First-principles data

Crystal  Symmetry  System  experimental value  Theory  Remark  Result
BiNaO3  R3c, rhombohedral  initial symmetry R3c  BiNaO3 (R-3): band gap 2.53 eV  GW (G0W0 from PBEsol)  -  computed band gap 1.24 eV
rammelsbergite (NiAs2)  Pnnm  -  -  DFT-PBE  doubtful: it includes the strain energy of another functional's geometry  total energy with respect to the C2/c structure -101.7 meV atom⁻¹
TaNbAsP  Cm  -2.4% uniaxial strain along [010]  -  DFT-PBE  -  strain energy 6.358 meV atom⁻¹; applied uniaxial stress (σ > 0 for tension) -5.125 GPa
Au4Cl3Br  P4/mmm  -  -  SevenNet-0 (machine-learned potential)  -  average volume per atom 20.2 Å³/atom
BrCoS  Pmmn, orthorhombic  -  -  rVV10  -  formation energy -0.58 eV/atom
AlC2CdZr4  P-6m2, hexagonal  (0001) in-plane biaxial strain of +1.5%  -  DFT-PBE  -  ε⊥ (normal to the (0001) plane) -0.791 %
YAlN2  R-3m  -  -  MACE-MPA-0 (machine-learned potential)  -  Voigt–Reuss–Hill shear modulus 91.18 GPa; Young's modulus (Voigt–Reuss–Hill average) 235.2 GPa; c11 323.2 GPa; c12 142.1 GPa; c13 82.52 GPa; c33 419.0 GPa
CeCu2Ge2  I4/mmm, tetragonal  -  -  SCAN  doubtful: it includes the strain energy of another functional's geometry  formation energy -0.59 eV/atom
BaCaO6SnTi  I-4, tetragonal  -  -  rigid-ion Morse (force field)  -  average volume per atom 12.7 Å³/atom
Ba2Nb3O9Sr  P-3m1, trigonal  -  -  MACE-MPA-0 (machine-learned potential)  -  softest optical mode frequency at q = 0 (negative if unstable) 45.68 1/cm
MnS  I-4m2, tetragonal  (001) in-plane biaxial strain of -0.75%  unstrained MnS (α, cubic, Fm-3m): density 4 g/cm³ (298 K)  DFT-PBE  -  lattice parameter a 3.883 Å; unit cell dimension c 5.434 Å; calculated density 3.526 g cm⁻³; average nearest-neighbor distance 2.370 Å; shortest center-to-vertex distance in the Mn coordination polyhedron 2.370 Å; first-shell Mn bond distance (max.) 2.370 Å
Hf3Zr  Pmm2  +1.2% biaxial strain in the (010) plane  -  PET-OMat-S (machine-learned potential)  -  strain energy 3.893 meV atom⁻¹; ⟨σ∥⟩ (tension positive) 2.276 GPa